r²SCAN run on low-density a-InGaZnO4 (ρ = 4.75 g/cm³), O atom (bonded to 2 In and 2 Zn; 2.86 Å from the defect) at an O vacancy holding two H (charge +2; as one H on metal and a hydroxyl; the missing O was bonded to 1 In and 3 Zn; nearest metals Zn at 1.9 Å, In at 1.9 Å, Zn at 2.0 Å, Zn at 3.1 Å and Zn at 3.2 Å) (remark: such values missed their lab check; a learned potential made the glass) finished: oxygen-17 quadrupolar coupling C_Q = -2.52 MHz, η_Q = 0.84
HSE06-D3//r²SCAN+rVV10 run on [AlMe2(OiPr)]2 adsorbed on α-cristobalite SiO2(101) with 4.9 single silanols per nm², non-dissociative adsorption, θ = 0.61 nm⁻² (remark: the same calculation in r2SCAN+rVV10 missed its lab check) finished: adsorption energy E_ads (negative = exothermic) = -1.00 eV